Simulation summary

With SevenNet-l3i5 (machine-learned potential), we obtain for Ag3 Cu1 Si2 Te8 Zn2 (space group #5) an isotropic aggregate V_S of 1.599 km s⁻¹ and a Θ_D (elastic) of 172.3 K. With r2SCAN, we obtain for the (001) Mo2 Pd6 Pt1 surface (space group #12) (11.6 Å thick film) a specific surface energy of 2.44 J/m². With optB88-vdW, we obtain for Re substituting for Hg in stannite Cu2HgSiTe4 (space group I-42m) (1 in 5) (remark: doubtful) a net spin magnetisation per cell of 0.496 μ_B and a largest atomic spin magnetic moment of 0.194 μ_B. Calculations on the (010) dichromium boride surface (space group #70) (3.6 Å thick film) with r2SCAN yield a specific surface energy of 3.58 J/m². Calculations on Cu5Sn (space group F-43m) with HSE12s yield a DOS near E_F (about ±0.4 eV) of 0.322 states/eV per atom. With HSE12s, we obtain for the (11-20) Ni3 Pt1 Sc4 surface (space group #166) (4.5 Å thick film) a work function of 3.20 eV. Calculations on the neutral Ta vacancy (VTa) in Al1 Ru4 Ta1 Ti2 (space group #160) (32-atom supercell, elemental reference states) with GAM (remark: doubtful: it includes the strain energy of another functional's geometry) yield a formation enthalpy of 5.45 eV. With HSE06, we obtain for the (111) Mo1 W1 surface (space group #227) (14.5 Å thick film) a DOS near E_F (about ±0.2 eV) of 0.338 states/eV per atom. With SCAN+rVV10, we obtain for the (11-20) O6 Pt1 Sr1 W1 surface (space group #149) (5.2 Å thick film) (remark: doubtful: a missing or small moment may come from starting with too little spin, or none) a VBM depth below vacuum of 6.01 eV. With r2SCAN+D3(BJ), we obtain for a sheet of Hf3TiS2Se6 (space group C2) (1 layer) an E_f of -1.48 eV per atom. With SOGGA, we obtain for a 2D sheet of Hf1 Pt1 Se6 Sn1 (space group #146) (3-layer) a conduction-band effective mass of 1.17 m₀. Calculations on a (100) slab of Al2 B1 P3 (≈7-Å-thick layer with the outermost P substituted by Sb, indices in the ordered crystal's lattice basis) with HSE06 yield a calculated smallest direct gap of 0.839 eV.